compound, method, remark, energy difference E(surface bonds broken) − E(lowest intact form) [eV]
"Mo_4 on Si(111):CH₃, one CH₃ per outermost Si atom", r2SCAN+rVV10, "this method missed its lab check; reactions weren't searched for, so a lower one may exist", -5.39